First-principles data

When tetragonal Rh3CoAl4 [P4/mmm, no. 123] is calculated with PBEsol+DMFT, the largest lasting moment of a d shell in the paramagnet is 0.271 μB and the largest instantaneous moment of a d shell is 1.361 μB.